First-principles data

Within r²SCAN, Hf₂Ag₃ (No. 129) is found to have a density of states at the Fermi energy of 0.25 per eV per atom.
Within r²SCAN, Sc₆Mn₂Sb (No. 71) is found to have a density of states at the Fermi energy of 0.61 per eV per atom.
VMoCr₁₄ (No. 65) was studied in r²SCAN, where its density of states at the Fermi energy equals 0.19 per eV per atom.
Sb11S18 (P1) was studied in r2SCAN+rVV10, where its density of states at the Fermi energy equals 0.20 per eV per atom.
Within r²SCAN, TbNi₂Si₂ (No. 139) is found to have a density of states at the Fermi energy of 0.60 per eV per atom.
Within r²SCAN, LaPd₁₂Bi₃ (No. 123) is found to have a density of states at the Fermi energy of 0.45 per eV per atom.
Within r2SCAN+rVV10, HgGaSbTe (R3m) is found to have a density of states at the Fermi energy of 0.002 per eV per atom.
Within r²SCAN, CaPd4In6 (I-42m) is found to have a density of states at the Fermi energy of 0.52 per eV per atom.
Mg₅TiIn₂ (No. 38) was studied in r²SCAN, where its density of states at the Fermi energy equals 0.36 per eV per atom.
Within r²SCAN, Pd₂AgGa₂ (No. 127) is found to have a density of states at the Fermi energy of 0.31 per eV per atom.
Within r²SCAN, NbFeSi (Pnma) is found to have a density of states at the Fermi energy of 0.59 per eV per atom.
Mg2NiPd (P4/mmm) was studied in r²SCAN, where its density of states at the Fermi energy equals 0.29 per eV per atom.